Compound & Symmetry & Case & Functional & Step in an electron's potential energy across the fault (going towards the cation face) [eV] \\
\hline
SiC & P63mc & single Shockley stacking fault (3,1) on (0001), 4H polytype, Zhdanov numbers counted towards the Si face, under 3% compressive strain along the plane's normal, counting the work against that constant stress & PBEsol on r2SCAN geometries & -0.007 \\